- Pb6CdSe7 [I4/mmm]: LDA calculated smallest direct gap 0.519 eV